Calculated properties

bare α-quartz SiO2(0001), closed by siloxane bridges, reaction SiH2(NEt2)2 → SiH2(NEt2)* + NEt2* (dissociative adsorption), 1.44 nm² cell / HSE06-D3(BJ)//r²SCAN+rVV10 with a ωB97M-V cluster correction (remark: not checked against measurements; another bond may react more easily; may be largely strain) / final-state energy referenced to the separated reactants: 2.92 eV